Simulation summary

* monoclinic CuInSeS (Cc, #9): r2SCAN average distance from Se to its 4 nearest neighbors 2.528 Å, average distance from S to its 4 nearest neighbors 2.397 Å
* triclinic Pd₄Ge₄Se₃S (P1, #1): r2SCAN average distance from Se to its 4 nearest neighbors 2.540 Å
* triclinic AgLiCdSiSe₂S₂ (P1, #1): r2SCAN average distance from Se to its 4 nearest neighbors 2.535 Å
* Sc5SiSeS4 (C2/m): r2SCAN average distance from Se to its 4 nearest neighbors 2.662 Å, average distance from S to its 4 nearest neighbors 2.627 Å
* monoclinic CdHg₄Se₂S₃ (C2, #5): r2SCAN average distance from Se to its 4 nearest neighbors 2.669 Å, average distance from S to its 4 nearest neighbors 2.572 Å
* triclinic Fe₂As₂TeSe (P1̄, #2): r2SCAN average distance from Se to its 4 nearest neighbors 2.518 Å
* monoclinic Hg₃CdSeSTe₂ (Pm, #6): r2SCAN average distance from Se to its 4 nearest neighbors 2.715 Å, average distance from S to its 4 nearest neighbors 2.618 Å
* Cu4Ge2SeSTe4 (Cm): r2SCAN average distance from Se to its 4 nearest neighbors 2.466 Å, average distance from S to its 4 nearest neighbors 2.352 Å